{"formula": "(110)-oriented ordered NbW0.5Mo0.5 surface", "sg": "No. 123", "case": "slab thickness = 4.5 Å", "xc": "BEEF-vdW", "remark": "doubtful", "density of states within about 0.2 eV of the Fermi level [states/eV per atom]": 1.548}
{"formula": "Ta-Au-Ag compound TaAuAg", "sg": "No. 129", "case": "(110)-oriented surface, slab thickness = 8.1 Å", "xc": "r2SCAN", "surface energy [J/m²]": 1.73}
{"formula": "barium strontium zinc fluoride (BaSr2ZnF8)", "sg": "No. 10", "case": "neutral vacancy on the strontium sublattice, 36-atom cell, μi = μi(pure element)", "xc": "AM05", "remark": "doubtful: it includes the strain energy of another functional's geometry", "formation energy [eV]": 12.76}
{"formula": "lithium chromium chloride (Li5CrCl8)", "sg": "No. 65", "xc": "mBJ", "theoretical widest gap near the Fermi level [eV]": 3.753, "theoretical gap between filled and empty levels [eV]": 3.753}
{"formula": "Nb-Cu-Al compound NbCuAl", "sg": "No. 107", "case": "neutral copper-on-niobium antisite defect, 27-atom cell, μi = μi(pure element)", "xc": "HSE06", "remark": "doubtful: it includes the strain energy of another functional's geometry", "formation energy [eV]": 1.23}
{"formula": "Pt3SeS5", "sg": "Cm", "xc": "rev-vdW-DF2", "remark": "doubtful", "hole mass (harmonic mean over directions) [m_e]": 0.539}
{"formula": "Mg3CdS3Se", "sg": "No. 47", "xc": "r2SCAN", "bulk modulus [GPa]": 78}
{"formula": "lanthanum cobalt germanide (LaCoGe3)", "sg": "No. 107", "xc": "r2SCAN", "density of states within about 0.4 eV of the Fermi level [states/eV per atom]": 0.366}